DFT results

Compound, Space group, System, Functional, Remark, Result
HfRhAs, Pnma, "(010) surface plane, 7.8 Å thin film", HSE12s, -, density of states within about 0.2 eV of the Fermi energy 0.349 states/eV per atom
CaScSe₂, R3̄m, "(101̄0) surface plane, 6.8 Å thin film", DFT (PBEsol), -, density of states within about 0.2 eV of the Fermi energy 0.809 states/eV per atom
Hf₂MoPd, P4/mmm, "(110) surface plane, 9.3 Å thin film", DFT-LDA, -, density of states within about 0.2 eV of the Fermi energy 1.101 states/eV per atom
VMoAs4, Cm, "(010) surface, 8.2 Å film", r2SCAN+SOC, -, density of states within about 0.2 eV of the Fermi energy 0.349 states/eV per atom
tricopper silicide (Cu₃Si), P6₃/mmc, "(0001) surface plane, 6.1 Å thin film", PBEsol+D3(BJ)-ATM, doubtful, density of states within about 0.2 eV of the Fermi energy 0.332 states/eV per atom
TiTaMoAl, P4mm, "(110) surface plane, 6.9 Å thin film", GAM, -, density of states within about 0.2 eV of the Fermi energy 0.995 states/eV per atom
HfNb₆Mo₂, C2/m, -, r2SCAN meta-GGA, -, density of states within about 0.2 eV of the Fermi energy 1.068 states/eV per atom
NbW₂Mo₈, C2/m, "(110) surface plane, 8.3 Å thin film", vdW-DF2, -, density of states within about 0.2 eV of the Fermi energy 0.940 states/eV per atom
Nb₃WSe₈, Cm, "nanosheet, layer count 2", OFR2, -, density of states within about 0.2 eV of the Fermi energy 0.539 states/eV per atom
CeCuOS, P4/nmm, "(100) surface, 5.8 Å film", r2SCAN meta-GGA, -, density of states within about 0.2 eV of the Fermi energy 0.678 states/eV per atom; spin polarization ratio near the Fermi energy 99.76 %; max. atomic spin moment ms 0.948 μB
CaAlSi, I4₁md, -, BEEF-vdW, -, density of states within about 0.2 eV of the Fermi energy 0.346 states/eV per atom
La₂AlSi, P2₁/m, -, OFR2, -, density of states within about 0.2 eV of the Fermi energy 0.923 states/eV per atom
ScZrZn₂, Cmcm, "(010) surface plane, 9.3 Å thin film", r2SCAN meta-GGA, -, density of states within about 0.2 eV of the Fermi energy 0.973 states/eV per atom
Zr₂MoRh, Fm3̄m, -, OFR2, -, density of states within about 0.2 eV of the Fermi energy 0.820 states/eV per atom; ⟨vF⟩ 3.795 10⁵ m/s
Al, R-3m, "(10-11) surface, 12.2 Å film", vdW-DF-cx, -, density of states within about 0.2 eV of the Fermi energy 0.436 states/eV per atom
CaFeCoC₂, I4̄m2, "(100) surface plane, 5.1 Å thin film", r2SCAN meta-GGA, -, density of states within about 0.2 eV of the Fermi energy 0.455 states/eV per atom